Computed values

According to HSE06 hybrid DFT, free-standing 2H-MoSe2 monolayer with Au at the Se site (remark: such sites, shapes and spins missed their lab check) has a total magnetic moment (spin only) in charge state +1 of 0.0 μB, an Au–Mo bond length to the nearest neighbor (q = +1) of 2.74 Å, a net atomic charge of Au from Bader analysis, charge state +1 of -0.23 e, a total magnetic moment (spin only) in charge state 0 of 1 μB, an Au–Mo bond length to the nearest neighbor (q = 0) of 2.72 Å and a net atomic charge of Au from Bader analysis, charge state 0 of -0.27 e.
According to HSE06 hybrid DFT, 2N_S (adjacent sites, opposite S planes) in freestanding 1L 2H-WS2 (remark: such sites, shapes and spins missed their lab check) has a total magnetic moment (spin only) in charge state 0 of 0.0 μB, a total magnetic moment (spin only) in charge state -1 of 1 μB and a total magnetic moment (spin only) in charge state -2 of 0.0 μB.
According to HSE06 hybrid DFT, an O vacancy near the interface of SiO2 on Si0.75Ge0.25(001) strained to Si (0.3 Å into the Si0.75Ge0.25 from interface 1, at a site bonded to 2 Si) (remark: one site in one model) has a spin-only total magnetic moment of the supercell, charge state 0 of 0.00 μB and a d_min(Si–Si) across the vacancy, q = 0 of 2.60 Å.
According to HSE06 hybrid DFT, an O vacancy near the SiO2/Si3N4 interface (2.7 Å into the amorphous SiO2 from interface 1, at a site bonded to 2 Si) (remark: one site in one model) has a spin-only total magnetic moment of the supercell, charge state +2 of 0.00 μB and a d_min(Si–Si) across the vacancy, q = +2 of 4.71 Å.
According to HSE06 hybrid DFT, vacant W site in free-standing monolayer 2H-WTe2 (remark: the spin is unsure; such sites, shapes and spins missed their lab check) has a total magnetic moment (spin only) in charge state +1 of 3 μB and a total magnetic moment (spin only) in charge state -2 of 4 μB.
According to HSE06 hybrid DFT, a near-interfacial N-centered dangling bond (back-bond atoms: 2 Si) in a nitrided-SiO2-on-Si(110) structure (0.2 Å into the Si from interface 2) (remark: one site in one model) has a spin-only total magnetic moment of the supercell, charge state -1 of 0.00 μB, a nearest-neighbor distance of the N atom, to Si, charge state -1 of 1.623 Å and a partial charge of the nitrogen atom from intrinsic atomic orbitals, charge state -1 of -1.18 e.
According to HSE06 hybrid DFT, missing O atom with N added, near the boundary of amorphous Al2O3 on amorphous InGaZnO4 (1.2 Å into the amorphous Al2O3 from interface 1) (remark: one site in one model) has a spin-only total magnetic moment of the supercell, charge state +3 of 2 μB, a nearest-neighbor distance of the N atom, to O, charge state +3 of 1.218 Å, a partial charge of the nitrogen atom from intrinsic atomic orbitals, charge state +3 of -0.11 e and a max. Hirshfeld spin per atom (N, q = +3) of 0.96 μB.
According to HSE06 hybrid DFT, Ge DB with Ge_2O backbonding near the Al2O3/Ge(001) interface (0.2 Å into the Ge from interface 2, the lower (001) face of Ge against Al2O3) (remark: one site in one model) has a spin-only total magnetic moment of the supercell, charge state +1 of 0.00 μB, a nearest-neighbor distance of the Ge atom, to O, charge state +1 of 1.805 Å and a partial charge of the germanium atom from intrinsic atomic orbitals, charge state +1 of 0.91 e.
According to HSE06 hybrid DFT, a Si dangling bond (backed by three Si) near the interface of HfO2/SiO2 on Si(001) (model 2) (0.6 Å into the Si from interface 4, the lower (001) face of Si against SiO2) (remark: one site in one model) has a spin-only total magnetic moment of the supercell, charge state 0 of 1 μB, a distance from the Si atom to its nearest bonded neighbour, Si, charge state 0 of 2.337 Å, a partial charge of the silicon atom from intrinsic atomic orbitals, charge state 0 of -0.03 e and a max. Hirshfeld spin per atom (Si, q = 0) of 0.58 μB.
According to HSE06 hybrid DFT, an O vacancy near the interface of amorphous SiO2 on amorphous InGaZnO4 (model 2) (0.4 Å into the amorphous SiO2 from interface 1, at a site bonded to 2 In + 1 Si) (remark: one site in one model) has a spin-only total magnetic moment of the supercell, charge state +2 of 0.00 μB and a smallest Si-In spacing across the vacancy for defect charge +2 of 4.05 Å.
At the HSE06 hybrid DFT level, an O vacancy with added 2 H near the interface of amorphous Al2O3 on β-Ga2O3(-201) (1.1 Å into the β-Ga2O3 from interface 1) (remark: one site in one model) shows a spin-only total magnetic moment of the supercell, charge state +2 of 0.00 μB.
According to HSE06 hybrid DFT, a freestanding β-phase ZrNCl monolayer with one N atom replaced by Zr (remark: the same atoms are lower as another defect; such sites, shapes and spins missed their lab check) has a total magnetic moment (spin only) in charge state +2 of 1 μB, a total magnetic moment (spin only) in charge state +1 of 0.0 μB, a total magnetic moment (spin only) in charge state -1 of 0.0 μB and a total magnetic moment (spin only) in charge state -2 of 1 μB.
At the HSE06 hybrid DFT level, a Ga dangling bond (backed by three As) with added F near the interface of Al2O3 on In0.5Ga0.5As(110) (0.8 Å into the In0.5Ga0.5As from interface 2, the lower (110) face of In0.5Ga0.5As against Al2O3) (remark: one site in one model) shows a spin-only total magnetic moment of the supercell, charge state 0 of 0.00 μB, a nearest-neighbor distance of the F atom, to Ga, charge state 0 of 1.812 Å and a partial charge of the fluorine atom from intrinsic atomic orbitals, charge state 0 of -0.56 e.
According to HSE06 hybrid DFT, a C vacancy near the interface of SiO2 on 4H-SiC(1-100) (5.6 Å into the 4H-SiC from interface 1, at a site bonded to 4 Si) (remark: one site in one model) has a spin-only total magnetic moment of the supercell, charge state -4 of 0.00 μB and a d_min(Si–Si) across the vacancy, q = -4 of 2.40 Å.
According to HSE06 hybrid DFT, free-standing 2H-MoS2 monolayer with Mg at the Mo site (remark: may be a broken-symmetry spin state; such sites, shapes and spins missed their lab check) has a total magnetic moment (spin only) in charge state -2 of 0.0 μB.
According to HSE06 hybrid DFT, O interstitial near the amorphous Al2O3/amorphous InGa3Zn2O8 interface (6.4 Å into the amorphous InGa3Zn2O8 from interface 2, bonded to 1 O at charge +2, bonded to 1 Ga + 2 In + 1 Zn at charge -2) (remark: one site in one model; the defect moves or rebonds away from this site) has a spin-only total magnetic moment of the supercell, charge state -1 of 1 μB, a nearest-neighbor distance of the O atom, to Ga, charge state -1 of 1.917 Å, a partial charge of the oxygen atom from intrinsic atomic orbitals, charge state -1 of -0.90 e and a max. Hirshfeld spin per atom (O, q = -1) of 0.84 μB.
At the HSE06 hybrid DFT level, V_O near the m-HfO2(001)/a-SiO2 interface (2.5 Å into the monoclinic HfO2 from interface 1, at a site bonded to 4 Hf) (remark: one site in one model) shows a spin-only total magnetic moment of the supercell, charge state -1 of 1 μB, a d_min(Hf–Hf) across the vacancy, q = -1 of 3.24 Å and a max. Hirshfeld spin per atom (Hf, q = -1) of 0.32 μB.
According to HSE06 hybrid DFT, Zn-site Al with added H close to the a-Al2O3/a-InGaZn4O7 interface (0.1 Å into the amorphous InGaZn4O7 from interface 1) (remark: one site in one model) has a spin-only total magnetic moment of the supercell, charge state 0 of 0.00 μB.
According to HSE06 hybrid DFT, Sb adatom on free-standing monolayer 2H-MoTe2 (remark: such sites, shapes and spins missed their lab check) has a total magnetic moment (spin only) in charge state +1 of 2 μB, a Sb–Te bond length to the nearest neighbor (q = +1) of 2.78 Å, a Δz of Sb above the outermost atomic plane (q = +1) of 2.61 Å, a net atomic charge of Sb from Bader analysis, charge state +1 of 0.35 e, a Sb–Te bond length to the nearest neighbor (q = 0) of 2.71 Å and a Δz of Sb above the outermost atomic plane (q = 0) of 2.59 Å.
At the HSE06 hybrid DFT level, an O vacancy near the interface of monoclinic ZrO2(001) on amorphous SiO2 (1.5 Å into the monoclinic ZrO2 from interface 1, at a site bonded to 3 Zr) (remark: one site in one model) shows a spin-only total magnetic moment of the supercell, charge state -2 of 0.00 μB and a d_min(Zr–Zr) across the vacancy, q = -2 of 3.38 Å.
At the HSE06 hybrid DFT level, a Si dangling bond (backed by two Ge and one O) with added OH near the interface of HfO2/SiO2 on Si0.75Ge0.25(001) strained to Si (0.4 Å into the Si0.75Ge0.25 from interface 4, the lower (001) face of Si0.75Ge0.25 against SiO2) (remark: one site in one model) shows a spin-only total magnetic moment of the supercell, charge state 0 of 0.00 μB.
At the r2SCAN meta-GGA level, an extra In atom in silicon-rich hydrogenated amorphous silicon nitride (SiN:H) with 13% H (charge 0, mean over cells' lowest sites) (remark: the glass is a bond-switching model; charge or spin leaves the guest in some cells) shows a M_tot of 1 μB.
According to HSE06 hybrid DFT, Se substitutional at the Hf site of freestanding single-layer 1T-HfSe2 (remark: such sites, shapes and spins missed their lab check) has a total magnetic moment (spin only) in charge state 0 of 0.0 μB, a total magnetic moment (spin only) in charge state -1 of 1 μB and a total magnetic moment (spin only) in charge state -2 of 0.0 μB.
At the HSE06+D3(BJ) level, an O vacancy near the interface of amorphous HfO2 on monolayer WS2 (4.2 Å into the amorphous HfO2 from interface 1, at a site bonded to 3 Hf) (remark: one site in one model) shows a spin-only total magnetic moment of the supercell, charge state +2 of 0.00 μB and a d_min(Hf–Hf) across the vacancy, q = +2 of 3.59 Å.
According to HSE06 hybrid DFT, In-site Hf with added H close to the a-HfO2/a-In3GaZn2O8 interface (3.1 Å into the amorphous In3GaZn2O8 from interface 1) (remark: one site in one model) has a spin-only total magnetic moment of the supercell, charge state +2 of 0.00 μB.
According to HSE06 hybrid DFT, the in-layer Cr interstitial defect in free-standing ML 2H-WSe2 (remark: the same atoms are lower as another defect; such sites, shapes and spins missed their lab check) has a total magnetic moment (spin only) in charge state 0 of 2 μB, a Cr–W bond length to the nearest neighbor (q = 0) of 2.31 Å, a net atomic charge of Cr from Bader analysis, charge state 0 of 0.73 e, a total magnetic moment (spin only) in charge state -1 of 3 μB, a Cr–W bond length to the nearest neighbor (q = -1) of 2.35 Å and a net atomic charge of Cr from Bader analysis, charge state -1 of 0.72 e.
At the HSE06 hybrid DFT level, 1T-SnS2 (monolayer, free-standing), defect: N adatom (remark: the same atoms are lower as another defect; such sites, shapes and spins missed their lab check) shows a total magnetic moment (spin only) in charge state +2 of 1 μB, a N–S bond length to the nearest neighbor (q = +2) of 1.65 Å, a Δz of N above the outermost atomic plane (q = +2) of 1.01 Å, a net atomic charge of N from Bader analysis, charge state +2 of -1.14 e, a N–S bond length to the nearest neighbor (q = +1) of 1.51 Å and a Δz of N above the outermost atomic plane (q = +1) of 0.46 Å.
At the HSE06 hybrid DFT level, a Si dangling bond (backed by three Si, a model of the Pb1 centre) with P in place of the Si near the interface of Si4O5N2 on Si(001) (1.1 Å into the Si from interface 2) (remark: one site in one model) shows a spin-only total magnetic moment of the supercell, charge state +2 of 0.00 μB, a nearest-neighbor distance of the P atom, to Si, charge state +2 of 2.156 Å and a partial charge of the phosphorus atom from intrinsic atomic orbitals, charge state +2 of -0.07 e.
According to HSE06 hybrid DFT, missing O atom with H added, near the boundary of amorphous HfO2 on amorphous InGaZn4O7 (0.6 Å into the amorphous InGaZn4O7 from interface 1) (remark: one site in one model; the passivant doesn't stay bonded at the defect; its depth differs with its charge) has a spin-only total magnetic moment of the supercell, charge state +2 of 1 μB, a nearest-neighbor distance of the H atom, to O, charge state +2 of 0.981 Å, a partial charge of the hydrogen atom from intrinsic atomic orbitals, charge state +2 of 0.36 e and a max. Hirshfeld spin per atom (Ga, q = +2) of 0.38 μB.
At the RPBE-D3(0) on r2SCAN+rVV10 geometries level, a single O atom on a freestanding h-BN monolayer with one B vacancy (where it lands) shows a net spin magnetisation of 1 μB.
According to HSE06 hybrid DFT, W on Ga's site with added H near the interface of amorphous HfO2 on amorphous InGa3Zn2O8 (1.5 Å into the amorphous InGa3Zn2O8 from interface 1) (remark: one site in one model) has a spin-only total magnetic moment of the supercell, charge state +3 of 1 μB and a max. Hirshfeld spin per atom (W, q = +3) of 0.78 μB.
According to HSE06 hybrid DFT, Al on In's site with added H near the interface of amorphous Al2O3 on amorphous In3GaZn2O8 (0.1 Å into the amorphous Al2O3 from interface 1) (remark: one site in one model; its depth differs with its charge) has a spin-only total magnetic moment of the supercell, charge state +2 of 1 μB and a max. Hirshfeld spin per atom (O, q = +2) of 0.66 μB.